Simulation summary

| Formula | System | Theory | Remark | C_Q(¹⁷O) [MHz] | Asymmetry parameter η of the electric field gradient tensor |
|---|---|---|---|---|---|
| low-density a-InGaZnO4 model with ρ = 4.75 g·cm⁻³ | O atom (bonded to 1 In, 1 Ga and 1 Zn; 3.74 Å from the defect) at interstitial H (charge -1; as H on metal; nearest metals In at 1.8 Å, Ga at 2.8 Å, In at 3.1 Å, In at 3.1 Å and Zn at 3.2 Å) | r²SCAN | such values missed their lab check; a learned potential made the glass; usually not the lowest form at this charge | 5.49 | 0.07 |